La3Fe2N3P2 (space group I4/mmm), (100) surface, 3.8 Å thick layer by GGA-PBEsol => density of states within about 0.2 eV of the Fermi level 0.323 states/eV per atom, spin polarisation near the Fermi level -64.47 %, largest spin moment on one atom 1.163 μB
AuBi2Sb (space group R-3m) by optB86b-vdW => density of states within about 0.2 eV of the Fermi level 0.478 states/eV per atom, mean Fermi velocity 11.71 10⁵ m/s